tetragonal Pt3Ga (I4/mcm, No. 140) was studied in r2SCAN meta-GGA, where its interband contribution to ε2 at 0.5 eV equals 38, its interband contribution to ε2 at 0.75 eV equals 77, its interband contribution to ε2 at 1 eV equals 32, its interband contribution to ε2 at 1.25 eV equals 23, its interband contribution to ε2 at 1.5 eV equals 25 and its interband contribution to ε2 at 2 eV equals 36.
Within r2SCAN meta-GGA, orthorhombic Ni5RhZn6 (Cmmm, No. 65) is found to have an interband contribution to ε2 at 0.5 eV of 47, an interband contribution to ε2 at 0.75 eV of 33, an interband contribution to ε2 at 1 eV of 28, an interband contribution to ε2 at 1.25 eV of 26, an interband contribution to ε2 at 1.5 eV of 23 and an interband contribution to ε2 at 2 eV of 17.
Within r2SCAN+rVV10, Sr3Au4Sb2 (C2/m) is found to have an interband contribution to ε2 at 3 eV of 8.7 and an interband contribution to ε2 at 5 eV of 7.1.
orthorhombic ScZrGa4 (Imm2, No. 44) was studied in r2SCAN meta-GGA, where its interband contribution to ε2 at 3 eV equals 18 and its interband contribution to ε2 at 5 eV equals 13.
Within r2SCAN meta-GGA, monoclinic Hf2IrGe (P21/m, No. 11) is found to have an interband contribution to ε2 at 0.5 eV of 40, an interband contribution to ε2 at 0.75 eV of 27, an interband contribution to ε2 at 1 eV of 24, an interband contribution to ε2 at 1.25 eV of 25, an interband contribution to ε2 at 1.5 eV of 21 and an interband contribution to ε2 at 2 eV of 18.
Within r2SCAN meta-GGA, orthorhombic LaCu3Ge (Cmcm, No. 63) is found to have an interband contribution to ε2 at 0.5 eV of 73, an interband contribution to ε2 at 0.75 eV of 48, an interband contribution to ε2 at 1 eV of 36, an interband contribution to ε2 at 1.25 eV of 31, an interband contribution to ε2 at 1.5 eV of 23 and an interband contribution to ε2 at 2 eV of 12.
Within r2SCAN meta-GGA, tetragonal iron distannide (I4/mcm, No. 140) is found to have an interband contribution to ε2 at 3 eV of 24 and an interband contribution to ε2 at 5 eV of 9.8.
Within r2SCAN+rVV10, cubic gadolinium antimonide (Fm-3m, No. 225) is found to have an interband contribution to ε2 at 3 eV of 10 and an interband contribution to ε2 at 5 eV of 10.
cubic La2MnGa6 (Fm-3m, No. 225) was studied in r2SCAN meta-GGA, where its interband contribution to ε2 at 0.5 eV equals 41, its interband contribution to ε2 at 0.75 eV equals 30, its interband contribution to ε2 at 1 eV equals 31, its interband contribution to ε2 at 1.25 eV equals 32, its interband contribution to ε2 at 1.5 eV equals 29 and its interband contribution to ε2 at 2 eV equals 21.
triclinic Ti4Ta2WMo2 (P-1, No. 2) was studied in r2SCAN meta-GGA, where its interband contribution to ε2 at 3 eV equals 20 and its interband contribution to ε2 at 5 eV equals 16.
Within r2SCAN meta-GGA, monoclinic La4Ni2Au5 (P2/m, No. 10) is found to have an interband contribution to ε2 at 0.5 eV of 68, an interband contribution to ε2 at 0.75 eV of 42, an interband contribution to ε2 at 1 eV of 31, an interband contribution to ε2 at 1.25 eV of 26, an interband contribution to ε2 at 1.5 eV of 19 and an interband contribution to ε2 at 2 eV of 14.
rhombohedral Sc4HfZr3N8 (R-3m, No. 166) was studied in r2SCAN meta-GGA, where its interband contribution to ε2 at 3 eV equals 2.1 and its interband contribution to ε2 at 5 eV equals 5.3.
AcSnH (Cmcm) was studied in r2SCAN meta-GGA, where its interband contribution to ε2 at 3 eV equals 16 and its interband contribution to ε2 at 5 eV equals 6.1.
Within r2SCAN+rVV10, monoclinic Ba2In2As2P (C2/m, No. 12) is found to have an interband contribution to ε2 at 0.5 eV of 5.1, an interband contribution to ε2 at 0.75 eV of 5.4, an interband contribution to ε2 at 1 eV of 7.0, an interband contribution to ε2 at 1.25 eV of 5.3, an interband contribution to ε2 at 1.5 eV of 3.9 and an interband contribution to ε2 at 2 eV of 5.5.
trigonal Sr2PdIn6 (P-3m1, No. 164) was studied in r2SCAN meta-GGA, where its interband contribution to ε2 at 3 eV equals 10 and its interband contribution to ε2 at 5 eV equals 4.3.
orthorhombic Cu4AuGa (Pmmn, No. 59) was studied in r2SCAN meta-GGA, where its interband contribution to ε2 at 3 eV equals 9.4 and its interband contribution to ε2 at 5 eV equals 5.9.
Within r2SCAN meta-GGA, monoclinic RhAuSb4 (P21/c, No. 14) is found to have an interband contribution to ε2 at 3 eV of 21 and an interband contribution to ε2 at 5 eV of 7.4.
tetragonal La2ZrPt3Ge4 (P-4m2, No. 115) was studied in r2SCAN meta-GGA, where its interband contribution to ε2 at 3 eV equals 11 and its interband contribution to ε2 at 5 eV equals 9.0.
CsKHg2Sb2 (P-3m1) was studied in r2SCAN+rVV10, where its interband contribution to ε2 at 0.5 eV equals 11, its interband contribution to ε2 at 0.75 eV equals 9.3, its interband contribution to ε2 at 1 eV equals 8.1, its interband contribution to ε2 at 1.25 eV equals 6.3, its interband contribution to ε2 at 1.5 eV equals 5.5 and its interband contribution to ε2 at 2 eV equals 9.5.
tetragonal MoNi6Ga (P4/mmm, No. 123) was studied in r2SCAN meta-GGA, where its interband contribution to ε2 at 3 eV equals 16 and its interband contribution to ε2 at 5 eV equals 6.8.
tetragonal Sc2VInN (P4/mmm, No. 123) was studied in r2SCAN meta-GGA, where its interband contribution to ε2 at 3 eV equals 14 and its interband contribution to ε2 at 5 eV equals 6.8.
Na2CdSn (P63/mmc) was studied in r2SCAN meta-GGA, where its interband contribution to ε2 at 0.5 eV equals 10, its interband contribution to ε2 at 0.75 eV equals 6.6, its interband contribution to ε2 at 1 eV equals 7.9, its interband contribution to ε2 at 1.25 eV equals 9.2, its interband contribution to ε2 at 1.5 eV equals 12 and its interband contribution to ε2 at 2 eV equals 21.
Mg3PdCu (Cmcm) was studied in r2SCAN meta-GGA, where its interband contribution to ε2 at 0.5 eV equals 81, its interband contribution to ε2 at 0.75 eV equals 23, its interband contribution to ε2 at 1 eV equals 8.6, its interband contribution to ε2 at 1.25 eV equals 6.5, its interband contribution to ε2 at 1.5 eV equals 8.7 and its interband contribution to ε2 at 2 eV equals 11.
trigonal BaCaPt2As2 (P-3m1, No. 164) was studied in r2SCAN meta-GGA, where its interband contribution to ε2 at 0.5 eV equals 7.0, its interband contribution to ε2 at 0.75 eV equals 2.0, its interband contribution to ε2 at 1 eV equals 5.8, its interband contribution to ε2 at 1.25 eV equals 22, its interband contribution to ε2 at 1.5 eV equals 20 and its interband contribution to ε2 at 2 eV equals 5.4.
tetragonal LiTh2Si2 (P4/mbm, No. 127) was studied in r2SCAN meta-GGA, where its interband contribution to ε2 at 0.5 eV equals 37, its interband contribution to ε2 at 0.75 eV equals 28, its interband contribution to ε2 at 1 eV equals 25, its interband contribution to ε2 at 1.25 eV equals 23, its interband contribution to ε2 at 1.5 eV equals 24 and its interband contribution to ε2 at 2 eV equals 25.
monoclinic CaAg3In2 (C2/m, No. 12) was studied in r2SCAN meta-GGA, where its interband contribution to ε2 at 3 eV equals 9.3 and its interband contribution to ε2 at 5 eV equals 3.9.
orthorhombic Ta2FeCo (Amm2, No. 38) was studied in r2SCAN meta-GGA, where its interband contribution to ε2 at 0.5 eV equals 51, its interband contribution to ε2 at 0.75 eV equals 36, its interband contribution to ε2 at 1 eV equals 39, its interband contribution to ε2 at 1.25 eV equals 36, its interband contribution to ε2 at 1.5 eV equals 33 and its interband contribution to ε2 at 2 eV equals 29.
monoclinic SrCu2Sb2 (C2/m, No. 12) was studied in r2SCAN meta-GGA, where its interband contribution to ε2 at 3 eV equals 13 and its interband contribution to ε2 at 5 eV equals 7.7.
CaPt2ZnGa (I-4m2) was studied in r2SCAN meta-GGA, where its interband contribution to ε2 at 0.5 eV equals 45, its interband contribution to ε2 at 0.75 eV equals 32, its interband contribution to ε2 at 1 eV equals 28, its interband contribution to ε2 at 1.25 eV equals 23, its interband contribution to ε2 at 1.5 eV equals 15 and its interband contribution to ε2 at 2 eV equals 13.
tetragonal Nb5Cu (P4/mmm, No. 123) was studied in r2SCAN meta-GGA, where its interband contribution to ε2 at 3 eV equals 17 and its interband contribution to ε2 at 5 eV equals 15.
Within r2SCAN meta-GGA, orthorhombic Sc2Ni2Sn3 (Cmcm, No. 63) is found to have an interband contribution to ε2 at 3 eV of 16 and an interband contribution to ε2 at 5 eV of 9.6.
Within r2SCAN meta-GGA, tetragonal SrLaZn2 (P4/mmm, No. 123) is found to have an interband contribution to ε2 at 3 eV of 5.7 and an interband contribution to ε2 at 5 eV of 4.6.